Simulation summary

When IrRh2Pt12 in I4/m is calculated with TPSS, the volume per atom is 15.1 Å³/atom.